First-principles data

When the (010) face of N₂NbY in Pnma, no. 62 (4.9 Å film) is calculated with r2SCAN, the density of states within about 0.2 eV of the Fermi energy is 0.526 states/eV per atom.
We ran PBEsol on B substituting for Si (site 1 of 4) in Ge3Si in P3m1 (1 in 12) and found that its calculated electronic gap between occupied and empty levels is 0.000 eV.
We ran MACE-MPA-0 (machine-learned potential) on the (001) face of Ga₃Mg₂Pd₂ in C2/m, no. 12 (6.2 Å film) and found that its surface energy is 1.04 J m⁻².
When a manganese-on-platinum substitution in PtSiTi in Pnma, no. 62 (1 in 8) is calculated with MS2, the net μ_spin per cell is 3 μB and the maximum spin magnetic moment on a single atom is 2.672 μB.